Compound, Space group, Case, Functional, Remark, Result
AgY2O2, "I4/mmm, no. 139", -, MS0, -, DOS near EF (about ±0.2 eV) 0.177 states/eV per atom
CoRuVSi3, "R3m, no. 160", (0001) in-plane biaxial strain of -1%, WC, -, DOS near EF (about ±0.2 eV) 0.612 states/eV per atom
CuAgY, "I4mm, no. 107", -, r²SCAN+SOC, -, DOS near EF (about ±0.2 eV) 0.390 states/eV per atom; average band velocity magnitude at EF 5.945 10⁵ m/s
GaCu2Ge3, "P-4m2, no. 115", -, WC, -, DOS near EF (about ±0.2 eV) 0.274 states/eV per atom
B19 IrMo, "Pmma, no. 51", "ε_[001] = -1%, uniaxial", MVS, -, DOS near EF (about ±0.2 eV) 0.644 states/eV per atom; average band velocity magnitude at EF 6.111 10⁵ m/s
CuPdScGe2, "I-4m2, no. 119", "(001) biaxial strain, ε∥ = -3.6%, ε⊥ = 0", rMS-RPBEl, -, DOS near EF (about ±0.2 eV) 0.337 states/eV per atom; E_strained − E_unstrained 37.16 meV per atom; mean in-plane stress σ∥ (positive = tensile) -10.08 GPa
Ti2Mo, I4/mmm, -, r²SCAN+rVV10, -, DOS near EF (about ±0.2 eV) 1.547 states/eV per atom; average band velocity magnitude at EF 2.751 10⁵ m/s
Co2CaSi2, "I4/mmm, no. 139", -, LDA, -, DOS near EF (about ±0.2 eV) 0.449 states/eV per atom
ordered Hf0.5Zr0.5Ni2Al, "P-6m2, no. 187", -, WC, -, DOS near EF (about ±0.2 eV) 0.672 states/eV per atom
hR24-tungsten triboride, "R-3m, no. 166", -, HSE03, -, DOS near EF (about ±0.2 eV) 0.091 states/eV per atom
CoGaSn, F-43m, -, rev-vdW-DF2, -, DOS near EF (about ±0.2 eV) 0.682 states/eV per atom; average band velocity magnitude at EF 5.968 10⁵ m/s
PdAuZrMg, "F-43m, no. 216", -, LDA (VWN)+SOC, -, DOS near EF (about ±0.2 eV) 0.691 states/eV per atom; average band velocity magnitude at EF 4.549 10⁵ m/s
In2Ni, "Fm-3m, no. 225", (001) in-plane biaxial strain of +2%, BLYP, -, DOS near EF (about ±0.2 eV) 0.517 states/eV per atom; average band velocity magnitude at EF 8.417 10⁵ m/s; E_strained − E_unstrained 5.142 meV per atom; mean in-plane stress σ∥ (positive = tensile) 2.021 GPa
AlNiFeTi, "F-43m, no. 216", (001) in-plane biaxial strain of +4.5%, HSEsol, doubtful, DOS near EF (about ±0.2 eV) 0.276 states/eV per atom; spin polarization near the Fermi level 66.10 %; maximum atom-resolved spin moment 1.810 μ_B
ZnAu2Sc2In3, "P-4m2, no. 115", lattice parameters set to Mg3Sc2Au2Zn values, HSE06, -, DOS near EF (about ±0.2 eV) 0.364 states/eV per atom
TiSi, P63/mmc, -, MS2, -, DOS near EF (about ±0.2 eV) 0.546 states/eV per atom; average band velocity magnitude at EF 5.162 10⁵ m/s
VCrPt4, Pmmm, +3% uniaxial strain along [010], AM05, -, DOS near EF (about ±0.2 eV) 0.860 states/eV per atom; spin polarization near the Fermi level 12.92 %; maximum atom-resolved spin moment 1.606 μ_B
Ni2Mg2Ca, "I4/mmm, no. 139", -, PBEsol, -, DOS near EF (about ±0.2 eV) 0.471 states/eV per atom; G_VRH 25.49 GPa; Hill Young's modulus EH 67.27 GPa; elastic stiffness constant C11 84.38 GPa; elastic stiffness constant C12 44.37 GPa; elastic stiffness constant C13 50.95 GPa
HgTlF6, P-1, -, r²SCAN+D3(BJ)+SOC, -, DOS near EF (about ±0.2 eV) 0.588 states/eV per atom
Pd2CaGe2, "I4/mmm, no. 139", -, r²SCAN-L, -, DOS near EF (about ±0.2 eV) 0.538 states/eV per atom
Rh3RuMo2Si2, "I4mm, no. 107", "-2.4% [110] uniaxial strain, lateral dimensions fixed", PBEsol, -, DOS near EF (about ±0.2 eV) 0.451 states/eV per atom; E_strained − E_unstrained 13.54 meV per atom; uniaxial tensile stress (negative in compression) -14.22 GPa
Mn2B, I4/mcm, -, MS1, -, DOS near EF (about ±0.2 eV) 0.772 states/eV per atom
W2B, I4/mcm, +1.5% uniaxial strain along [100], PBEsol, -, DOS near EF (about ±0.2 eV) 0.584 states/eV per atom; E_strained − E_unstrained 3.711 meV per atom; uniaxial tensile stress (negative in compression) 6.438 GPa
TiScP2, "R-3m, no. 166", at 15 GPa, LDA, -, DOS near EF (about ±0.2 eV) 0.467 states/eV per atom; average band velocity magnitude at EF 4.691 10⁵ m/s
NiHf6Sb2, "P-62m, no. 189", -, r²SCAN, -, DOS near EF (about ±0.2 eV) 0.545 states/eV per atom
CdCaSi, "P63/mmc, no. 194", -, HSE06, -, DOS near EF (about ±0.2 eV) 0.068 states/eV per atom; G_VRH 35.44 GPa; Hill Young's modulus EH 85.92 GPa; elastic stiffness constant C11 132.0 GPa; elastic stiffness constant C12 49.16 GPa; elastic stiffness constant C13 22.75 GPa
Al2GaZr, "I4/mmm, no. 139", at 5 GPa, LDA, -, DOS near EF (about ±0.2 eV) 0.295 states/eV per atom; average band velocity magnitude at EF 6.836 10⁵ m/s
Mo2P3, P-6m2, +2.25% biaxial strain in the (0001) plane, PBEsol, -, DOS near EF (about ±0.2 eV) 0.211 states/eV per atom; E_strained − E_unstrained 12.43 meV per atom; mean in-plane stress σ∥ (positive = tensile) 5.597 GPa
Mo2TiS3Se3, P3m1, -, LDA, -, DOS near EF (about ±0.2 eV) 0.444 states/eV per atom
B20 nickel monosilicide, "P213, no. 198", "ε_[001] = -2.4%, uniaxial", PBEsol, -, DOS near EF (about ±0.2 eV) 0.309 states/eV per atom; E_strained − E_unstrained 1.849 meV per atom; uniaxial tensile stress (negative in compression) -1.678 GPa
Pt2W, "Cmcm, no. 63", -, r²SCAN-L, -, DOS near EF (about ±0.2 eV) 0.439 states/eV per atom
Rh4TiZn3, "P4/mmm, no. 123", lattice parameters set to Al3TiRh4 values, LDA, -, DOS near EF (about ±0.2 eV) 0.373 states/eV per atom